First-principles data

Crystal & Symmetry & Case & Theory & Remark & Isotropic ⁶⁷Zn hyperfine coupling a [MHz] & Axial ⁶⁷Zn hyperfine coupling b (A∥ = a + 2b) [MHz] \\
\hline
ZnGaInO$_4$ & P2/m & Mn-for-Ga substitution (MnGa), Ga and Zn ordered in rows, charge +1, spin 3/2, about Cs symmetry, nucleus: Zn with 4 O at 1.96 to 2.04 Å, 3.36 Å from the atom with the most spin, mean of 2 alike & PBEsol on HSE06 geometries & the isotropic part lacks core polarization & 4.38 & 0.33 \\
wurtzite ZnO & P63mc & Cr on Zn's site, charge +2, spin 1, about C3v symmetry, nucleus: Zn with 4 O at 1.93 to 2.13 Å, 3.27 Å from the atom with the most spin, mean of 3 alike & PBEsol on HSE06 geometries & the isotropic part lacks core polarization & 3.49 & 0.32 \\